Calculated properties

We ran DFT-r2SCAN on Bi2SnS4 [R-3m] and found that its D_calc is 5.94 g/cm3, its formation energy ΔEcp relative to the most competing phases is 45 meV per atom and its cohesive energy per atom is 3.21 eV atom⁻¹.
We ran DFT-r2SCAN on Fe5Ga [Cmmm] and found that its atomic volume is 12.1 Å3/atom.